- beta-Si3N4 in P6_3/m, #176, (Mg(Si)–Hf(Si)) defect complex, ground-state configuration in each charge state: HSE06 (remark: the supercell may bias an open shell's anisotropy; its two charges lie on unlike sites or axes; not checked against measurements) (0/-1) charge transition level above the VBM at -1.5% hydrostatic volume change 0.868 eV, (0/-1) charge transition level above the VBM at +1.5% hydrostatic volume change 0.791 eV, ε(0/-1) − E_VBM at -2% biaxial (001) strain 0.476 eV, ε(0/-1) − E_VBM at +2% biaxial (001) strain 1.218 eV, thermodynamic transition level (0/-1) relative to the valence band maximum, uniaxial stress along [100] giving -1% strain, energetically preferred orientation 0.723 eV, thermodynamic transition level (0/-1) relative to the valence band maximum, uniaxial stress along [100] giving +1% strain, energetically preferred orientation 0.857 eV
- wurtzite AlN, (Ti(Al)–Ca(Al)) defect complex, ground-state configuration in each charge state: HSE06 (remark: its two charges lie on unlike sites or axes; not checked against measurements) (0/-1) charge transition level above the VBM at -1.5% hydrostatic volume change 4.254 eV, (0/-1) charge transition level above the VBM at +1.5% hydrostatic volume change 4.144 eV, ε(0/-1) − E_VBM at -2% biaxial (001) strain 4.503 eV, ε(0/-1) − E_VBM at +2% biaxial (001) strain 3.862 eV, thermodynamic transition level (0/-1) relative to the valence band maximum, uniaxial stress along [100] giving -1% strain, energetically preferred orientation 4.264 eV, thermodynamic transition level (0/-1) relative to the valence band maximum, uniaxial stress along [100] giving +1% strain, energetically preferred orientation 4.138 eV
- wurtzite GaN in P6_3mc, #186, (Zn(Ga)–As(N)) defect complex, ground-state configuration in each charge state: HSE06 (remark: not checked against measurements) (0/-1) charge transition level above the VBM at -1.5% hydrostatic volume change 1.530 eV, (0/-1) charge transition level above the VBM at +1.5% hydrostatic volume change 1.485 eV, ε(0/-1) − E_VBM at -2% biaxial (001) strain 1.562 eV, ε(0/-1) − E_VBM at +2% biaxial (001) strain 1.342 eV, thermodynamic transition level (0/-1) relative to the valence band maximum, uniaxial stress along [100] giving -1% strain, energetically preferred orientation 1.501 eV, thermodynamic transition level (0/-1) relative to the valence band maximum, uniaxial stress along [100] giving +1% strain, energetically preferred orientation 1.500 eV
- beta-Ga2O3, (Va(O)–Be(Ga)) defect complex, ground-state configuration in each charge state: HSE06 (remark: its two charges lie on unlike sites or axes; not checked against measurements) (+1/-1) charge transition level above the VBM at -1.5% hydrostatic volume change 3.584 eV, (+1/-1) charge transition level above the VBM at +1.5% hydrostatic volume change 3.543 eV, ε(+1/-1) − E_VBM at -2% biaxial (001) strain 3.651 eV, ε(+1/-1) − E_VBM at +2% biaxial (001) strain 3.387 eV, thermodynamic transition level ε(+1/-1) relative to the valence band maximum, uniaxial stress along [100] giving -1% strain 3.638 eV, thermodynamic transition level ε(+1/-1) relative to the valence band maximum, uniaxial stress along [100] giving +1% strain 3.490 eV